Computed values

crystal  case  method  remark  electronic energy of the doublet relative to the quartet [eV]
gaseous TaHCl  name: chlorohydridotantalum  ωB97M-V//ωB97X-D3(BJ)  the doublet is spin-contaminated, so the true gap may differ much; a ground state's spin is unsure  0.08
gaseous Ta(NEt2)⁺  quartet, rearranged, cation of: (diethylamido)tantalum  r2SCAN-D4//ωB97X-D3(BJ)  the doublet is spin-contaminated, so the true gap may differ much; a ground state's spin is unsure  0.23